{"formula": "rubidium gallium tetrachloride", "sg": "Pnma, no. 62", "xc": "r²SCAN+rVV10", "centroid of the occupied Cl 3p PDOS (E_VBM = 0) [eV]": -1.08}
{"formula": "HgRh₂S₄", "sg": "Fd3̄m, no. 227", "xc": "r²SCAN with spin–orbit coupling", "bandgap (r2SCAN, SOC included) [eV]": 0.87}
{"formula": "Ca2Pt2In3Sn", "sg": "Cm", "xc": "r2SCAN", "bulk modulus K [GPa]": 77}
{"formula": "FFrO₂Se", "sg": "P2₁/m, no. 11", "xc": "r2SCAN", "m_e*[100] [m₀]": 0.57, "electron m* (∥ b) [m₀]": 6.0}
{"formula": "B₂Mg₂Ni₅Zn", "sg": "P4/mbm, no. 127", "xc": "r2SCAN", "D_calc [g/cm^3]": 6.57}
{"formula": "Na₂Y(CO₃)₂(OH)", "sg": "C2/c, no. 15", "xc": "r²SCAN+rVV10", "electron effective mass at 9° from the c axis [m₀]": 1.3, "electron effective mass at 9° from the normal to the bc plane [m₀]": 2.3, "electron m* (∥ b) [m₀]": 3.6}
{"formula": "Au₃Nb₂Pd₄", "sg": "C2/m, no. 12", "xc": "r2SCAN", "interband part of Im ε(ω) at a photon energy of 3 eV": 26, "interband part of Im ε(ω) at a photon energy of 5 eV": 7.4}
{"formula": "NaRhBr4", "sg": "C2/m", "xc": "r²SCAN+rVV10", "theoretical smallest direct gap [eV]": 1.47}